Computed values

According to DFT-HSE06, FeIn2Ni5Pt8 (space group Fmmm) (remark: doubtful: it includes the strain energy of another functional's geometry) has a ΔE_f of -0.5 eV atom⁻¹.

At the DFT-r2SCAN level, the (10-10) surface plane of In3PdRu2Sc3 (space group P-62m) (6.6 Å thin film) shows a surface formation energy of 1.5 J m⁻².

According to DFT-r2SCAN, the neutral francium vacancy (VFr) (next to 1 Au and 5 Cl) in AuCl3Fr4 (space group Cmmm) (vs. pure elements, 32 atoms/cell) has an E_form of 4.3 eV.

According to rVV10, YSiTe3 (space group P-31m) has a harmonic average of the effective mass of holes over crystal directions of 0.453 m0.

According to DFT-r2SCAN, the (11-20) surface plane of Br6InSnY (space group P312) (14.8 Å thin film) has a calculated E_gap of 3.3 eV.

At the DFT-PBEsol level, the (100) surface of BeZn3S4 (space group I-42m) (7.8 Å film) shows an E_vac − E_CBM of 5.1 eV.

At the DFT-HSE06 level, Al3CoHfNi2Zr2 (space group Amm2) shows a calculated E_gap of 0.0 eV.

At the DFT-HSE06 level, CdI2O2Pb2 (space group C2/m) (remark: doubtful: it includes the strain energy of another functional's geometry) shows a ΔE_f of -1.0 eV atom⁻¹.

According to SevenNet-l3i5 (machine-learned potential), the (001) surface plane of ClO4PU (space group Cmcm) (7.0 Å thin film) has a surface formation energy of 0.3 J m⁻².

At the DFT-PBEsol level, the (010) surface of InAl2AsSb2 (space group Imm2) (19.4 Å film) shows a surface formation energy of 0.6 J m⁻².

According to DFT-r2SCAN, the (100) surface plane of Al3PdSr (space group I4mm) (6.5 Å thin film) (remark: doubtful) has a DOS near E_F (about ±0.2 eV) of 0.459 states/eV per atom.

According to DFT-HSE06, a gallium atom occupying an aluminum lattice site (GaAl) (11-fold site) in Al4CrPt2 (space group C2/m) (1 of 24 replaced) has an energy of substitution of 0.5 eV.